Sr$_{2}$HfTiO$_{6}$(1 0 0) [I4/m] (thickness t = 11.3 Å) was studied in GGA-PBE, where its mean nearest-neighbour (NN) spacing equals 2.057 Å, its film thickness (nucleus to nucleus) equals 10.52 Å and its shortest interatomic distance equals 1.773 Å.

MgHgZn$_{2}$O$_{4}$(11-20) [P3m1] (thickness t = 5.0 Å) was studied in GGA-PBE, where its mean nearest-neighbour (NN) spacing equals 1.945 Å, its film thickness (nucleus to nucleus) equals 3.843 Å and its shortest interatomic distance equals 1.860 Å.

Within GGA-PBEsol, the (11-20) surface of CoCu [P-6m2] (8.6 Å film) is found to have a mean nearest-neighbour (NN) spacing of 2.370 Å, a film thickness (nucleus to nucleus) of 7.384 Å and a shortest interatomic distance of 2.284 Å.

HgZn$_{4}$Se$_{3}$Te$_{2}$(11-20) [R3m] (thickness t = 4.2 Å) was studied in GGA-PBEsol, where its mean nearest-neighbour (NN) spacing equals 2.447 Å, its film thickness (nucleus to nucleus) equals 3.138 Å and its shortest interatomic distance equals 2.363 Å.